DFT results

formula, symmetry, system, method, E_form [eV/atom]
technetium arsenide TcAs3, Pnma, -, HSE06, -0.29
Co2CuGe3, Pmc21, -, r2SCAN, -0.01
Si8B12P, P-1, nonmagnetic calculation, r2SCAN, -0.06
barium ruthenium niobium oxide Ba7Ru3Nb4O21, R3, -, r2SCAN, -2.76